Computed values

Bi₂Pt₂ScLu (R3m), (112̄0) slab, 4.7 Å thick layer / GGA-PBE / nearest-neighbor distance averaged over all atoms: 2.672 Å / geometric slab thickness excluding atomic radii: 2.957 Å / minimum interatomic distance: 2.518 Å
Ag₂La (Imma), (110) slab, 10.0 Å thick layer / GGA-PBEsol / nearest-neighbor distance averaged over all atoms: 2.875 Å / geometric slab thickness excluding atomic radii: 9.151 Å / minimum interatomic distance: 2.756 Å
CoSc₃C₄ (Immm), (100) slab, 5.1 Å thick layer / DFT-LDA / nearest-neighbor distance averaged over all atoms: 1.804 Å / geometric slab thickness excluding atomic radii: 3.331 Å / minimum interatomic distance: 1.343 Å
FeHfSi (Pnma), (010) slab, 3.9 Å thick layer / GGA-PBEsol (remark: doubtful) / nearest-neighbor distance averaged over all atoms: 2.336 Å / geometric slab thickness excluding atomic radii: 2.479 Å / minimum interatomic distance: 2.298 Å
hafnium(IV) carbide, film, in (001) orientation,, thickness ≈ 9 Å, Ta substituted for the outermost Hf / GGA-PBE / nearest-neighbor distance averaged over all atoms: 2.189 Å / thickness between the outermost atoms: 6.885 Å / separation between a replacement atom and the closest atom in the rest of the thin film: 2.051 Å
titanium digermanide (Immm), (010) slab, 7.0 Å thick layer / GGA-PBEsol / nearest-neighbor distance averaged over all atoms: 2.704 Å / geometric slab thickness excluding atomic radii: 5.403 Å / minimum interatomic distance: 2.668 Å
MoTi₂Si₆ (C222), (001) slab, 12.9 Å thick layer / r²SCAN / nearest-neighbor distance averaged over all atoms: 2.543 Å / geometric slab thickness excluding atomic radii: 10.91 Å / minimum interatomic distance: 2.520 Å
NbWMo2 (Cmmm), (010) surface, 9.0 Å film / GGA-PBEsol / nearest-neighbor distance averaged over all atoms: 2.684 Å / geometric slab thickness excluding atomic radii: 6.799 Å / minimum interatomic distance: 2.648 Å
W₂Ti (Fmmm), (100) slab, 4.8 Å thick layer / GGA-PBE / nearest-neighbor distance averaged over all atoms: 2.578 Å / geometric slab thickness excluding atomic radii: 3.131 Å / minimum interatomic distance: 2.543 Å
ordered In₀.₆Ga₀.₄As (Imm2), (100) slab, 8.4 Å thick layer / r²SCAN / nearest-neighbor distance averaged over all atoms: 2.514 Å / geometric slab thickness excluding atomic radii: 7.124 Å / minimum interatomic distance: 2.426 Å
SiCO₄ (Cc), (010) slab, 11.7 Å thick layer / GGA-PBE / nearest-neighbor distance averaged over all atoms: 1.393 Å / geometric slab thickness excluding atomic radii: 10.27 Å / minimum interatomic distance: 1.196 Å
Fe₂Mn (P3̄m1), (0001) slab, 11.9 Å thick layer / GGA-PBEsol (remark: doubtful) / nearest-neighbor distance averaged over all atoms: 2.278 Å / geometric slab thickness excluding atomic radii: 10.86 Å / minimum interatomic distance: 2.135 Å
MgZnO2 (P3m1), (11-20) surface, 4.9 Å film / GGA-PBE / nearest-neighbor distance averaged over all atoms: 1.922 Å / geometric slab thickness excluding atomic radii: 3.332 Å / minimum interatomic distance: 1.885 Å
beta-Pd₃Mg, (111) slab, 4.5 Å thick layer / GGA-PBEsol / nearest-neighbor distance averaged over all atoms: 2.731 Å / geometric slab thickness excluding atomic radii: 2.265 Å / minimum interatomic distance: 2.728 Å
InScYN₃ (Imm2), (010) slab, 7.1 Å thick layer / GGA-PBE / nearest-neighbor distance averaged over all atoms: 2.292 Å / geometric slab thickness excluding atomic radii: 4.716 Å / minimum interatomic distance: 2.228 Å
Ag₂Sr, film, in (110) orientation,, thickness ≈ 8 Å, Li substituted for the outermost Ag / GGA-PBE / nearest-neighbor distance averaged over all atoms: 2.951 Å / thickness between the outermost atoms: 7.700 Å / separation between a replacement atom and the closest atom in the rest of the thin film: 2.752 Å
AlSrSi (P6̄m2), (112̄0) slab, 8.5 Å thick layer / r²SCAN / nearest-neighbor distance averaged over all atoms: 2.731 Å / geometric slab thickness excluding atomic radii: 6.822 Å / minimum interatomic distance: 2.410 Å
TaTiSi₄ (P2₁/m), (010) slab, 3.6 Å thick layer / DFT-LDA / nearest-neighbor distance averaged over all atoms: 2.436 Å / geometric slab thickness excluding atomic radii: 2.103 Å / minimum interatomic distance: 2.347 Å
Ni3In2Sb2, (001) film, about 10 Å thick (on the ordered crystal's own axes), with Cu for the outermost Ni / GGA-PBE / nearest-neighbor distance averaged over all atoms: 2.611 Å / thickness between the outermost atoms: 8.501 Å / separation between a replacement atom and the closest atom in the rest of the thin film: 2.532 Å
In₈Te₄Se₃S, atomically thin sheet / GGA-PBEsol / nearest-neighbor distance averaged over all atoms: 2.702 Å / thickness between the outermost atoms: 5.472 Å / a: 8.236 Å / mean Se–neighbor distance (3 nearest neighbors): 2.677 Å / mean S–neighbor distance (3 nearest neighbors): 2.569 Å
ordered MoS₁.₅Se₀.₅ (C2/m), atomically thin sheet, 2-layer / r2SCAN+D3(BJ) / nearest-neighbor distance averaged over all atoms: 2.420 Å / thickness between the outermost atoms: 9.569 Å / average interlayer spacing: 6.402 Å
BiSrBa (Imm2), (100) slab, 7.7 Å thick layer / GGA-PBEsol / nearest-neighbor distance averaged over all atoms: 3.464 Å / geometric slab thickness excluding atomic radii: 6.682 Å / minimum interatomic distance: 3.311 Å
ordered SnS₁.₄Se₀.₆ (Cm), atomically thin sheet, 2-layer / PBE+D3(BJ) / nearest-neighbor distance averaged over all atoms: 2.607 Å / thickness between the outermost atoms: 9.236 Å / average interlayer spacing: 5.901 Å
Cu₄Pt (R3̄m), (101̄1) slab, 6.7 Å thick layer / DFT-LDA / nearest-neighbor distance averaged over all atoms: 2.430 Å / geometric slab thickness excluding atomic radii: 5.781 Å / minimum interatomic distance: 2.397 Å